Simulation summary

We ran optB88-vdW on a (100)-oriented CuZrSiAs surface [No. 129] (3.6 Å film) and found that its WF is 4.70 eV.